DFT results

Ca3MnC4 (C2/m) was studied in optB88-vdW, where its density of states N(E) averaged over approximately E$_F$ ± 0.2 eV equals 0.425 states/eV per atom, its DOS spin polarization near E$_F$ equals -45.36 % and its maximum atom-resolved spin moment equals 2.341 Bohr magnetons.
NbCu$_2$ (Immm, no. 71) was studied in WC, where its density of states N(E) averaged over approximately E$_F$ ± 0.2 eV equals 0.562 states/eV per atom and its mean Fermi speed equals 3.948 10⁵ m/s.
CaCu$_3$B (P-6m2, no. 187) was studied in PBEsol, where its density of states N(E) averaged over approximately E$_F$ ± 0.2 eV equals 0.435 states/eV per atom, its isotropic shear modulus μ (Hill approximation) equals 33.50 GPa, its VRH-averaged elastic modulus E equals 89.84 GPa, its elastic stiffness constant C$_{11}$ equals 172.8 GPa, its elastic stiffness constant C$_{12}$ equals 82.93 GPa and its elastic stiffness constant C$_{13}$ equals 67.61 GPa.
Within optPBE-vdW, Ca$_2$AuAg (P4/mmm, no. 123) is found to have a density of states N(E) averaged over approximately E$_F$ ± 0.2 eV of 0.731 states/eV per atom and a mean Fermi speed of 5.954 10⁵ m/s.
Within r²SCAN, LuZn2In (Fm-3m) is found to have a density of states N(E) averaged over approximately E$_F$ ± 0.2 eV of 0.217 states/eV per atom, a mean Fermi speed of 5.954 10⁵ m/s and a product of resistivity and electron mean free path, averaged over directions of 25.16 10⁻¹⁶ Ω m².
Within HSE06, Sr$_2$Zn$_2$In$_2$Al$_3$Ga (C2, no. 5) (cell parameters taken from Sr$_2$Zn$_2$In$_2$Cd$_3$Ga) is found to have a density of states N(E) averaged over approximately E$_F$ ± 0.2 eV of 0.283 states/eV per atom.
BaIr$_2$As$_2$ (I4/mmm, no. 139) was studied in MS2, where its density of states N(E) averaged over approximately E$_F$ ± 0.2 eV equals 0.547 states/eV per atom.
Within WC, AlB2-type MgB2 (P6/mmm) (+4.5% shear strain between [1-100] and [11-20]) is found to have a density of states N(E) averaged over approximately E$_F$ ± 0.2 eV of 0.232 states/eV per atom, a mean Fermi speed of 8.406 10⁵ m/s, a ΔE vs. the undeformed cell of 10.77 meV per atom and a shearing stress (τ) of 7.790 GPa.
ScAu$_2$Ga$_4$ (R-3m, no. 166) was studied in HSE12s, where its density of states N(E) averaged over approximately E$_F$ ± 0.2 eV equals 0.233 states/eV per atom.
Within PBEsol+SOC, WMn$_2$Si (Fm-3m, no. 225) is found to have a density of states N(E) averaged over approximately E$_F$ ± 0.2 eV of 0.429 states/eV per atom.
Ta$_3$Ru$_4$Cu (Pmmm, no. 47) was studied in LDA, where its density of states N(E) averaged over approximately E$_F$ ± 0.2 eV equals 0.346 states/eV per atom.
delta′-NbN (P63/mmc) (-1.6% uniaxial strain along [0001]) was studied in HSE06, where its density of states N(E) averaged over approximately E$_F$ ± 0.2 eV equals 0.133 states/eV per atom, its ΔE vs. the undeformed cell equals 5.683 meV per atom and its uniaxial stress (tension positive) equals -10.77 GPa.
YScAg$_2$ (Fm-3m, no. 225) was studied in LDA, where its density of states N(E) averaged over approximately E$_F$ ± 0.2 eV equals 0.764 states/eV per atom and its mean Fermi speed equals 4.180 10⁵ m/s.
Within r²SCAN, NbO (niobium monoxide) (Pm-3m, no. 221) ((110) in-plane biaxial strain of +3%, no out-of-plane cell relaxation) is found to have a density of states N(E) averaged over approximately E$_F$ ± 0.2 eV of 0.364 states/eV per atom, a ΔE vs. the undeformed cell of 39.92 meV per atom and an average in-plane stress (tensile positive) of 15.89 GPa.
Within PBEsol, W2CSi (Pmn21) is found to have a density of states N(E) averaged over approximately E$_F$ ± 0.2 eV of 0.486 states/eV per atom, an isotropic shear modulus μ (Hill approximation) of 116.2 GPa, a VRH-averaged elastic modulus E of 302.9 GPa, a Poisson's ratio (Hill) of 0.304, a v$_L$ (polycrystal) of 5.577 km s⁻¹ and a polycrystalline shear wave velocity of 2.960 km s⁻¹.
Within r²SCAN+SOC, Mo2RuNi (Pmm2) is found to have a density of states N(E) averaged over approximately E$_F$ ± 0.2 eV of 0.972 states/eV per atom and a mean Fermi speed of 3.565 10⁵ m/s.